1. amorphous SiO2 with 4.1 OH per nm², reaction O-H* + Ru(EtCp)2 → O-Ru(EtCp)* + EtCpH (Ru(EtCp)2 = bis(ethylcyclopentadienyl)ruthenium) at a full inhibitor layer of bis(dimethylamino)dimethylsilane (bound by SiMe2(NMe2)2 + H* → SiC4H12N* + C2H7N; 2.1 per nm²), less one molecule per cell,, 1.45 nm² cell, gas at 10 Pa: transition-state theory on r²SCAN+rVV10 (remark: not checked against measurements; one patch of a glass that a learned potential made; the reference layer relaxed to a lower form; the slab has a lower form; with estimated vibrations) log10 of the rate constant of desorption of the gaseous product in s⁻¹ (250 °C) 3.5, log10 of the reaction probability per collision (250 °C) -23.3
2. a-Si3N4 surface bearing 4.3 NH2 groups and 4.3 NH groups per nm², reaction N-H* + HfCl4 → N-HfCl3* + HCl at a full inhibitor layer of benzenethiol (bound by PhSH + NH2* → C6H5S* + NH3; 3.4 per nm²), less one molecule per cell,, 1.16 nm² cell, gas at 10 Pa: transition-state theory on r²SCAN+rVV10 (remark: not checked against measurements; its edge-sharing tetrahedra may be unusually reactive; one patch of a glass that a learned potential made; the slab has a lower form; with estimated vibrations) log10 of the rate constant of desorption of the gaseous product in s⁻¹ (250 °C) 11.9, log10 of the reaction probability per collision (250 °C) -7.2
3. amorphous Al2O3 with 7.2×10¹⁴ OH/cm², reaction O-H* + AlMe3 → O-AlMe2* + CH4 (AlMe3 = trimethylaluminium) at a full inhibitor layer of (dimethylamino)trimethylsilane (bound by SiMe3(NMe2) + H* → SiC3H9* + C2H7N; 2.7 per nm²), less one molecule per cell,, 1.11 nm² cell, gas at 10 Pa: transition-state theory on r²SCAN+rVV10 (remark: not checked against measurements; one patch of a glass that a learned potential made; the slab has a lower form; with estimated vibrations) log10 of the rate constant of desorption of the gaseous product in s⁻¹ (250 °C) 11.8, log10 of the reaction probability per collision (250 °C) 0.0